| compound | case | functional | remark | formation energy from 0.75 MgO (rock salt) + 0.25 ZnO (wurtzite) [meV per formula unit] |
|---|---|---|---|---|
| a (001) superlattice of rock-salt MgO and ZnO | 3 and 1 cation planes in turn, stress-free | r2SCAN+rVV10 | not checked against measurements | 35.9 |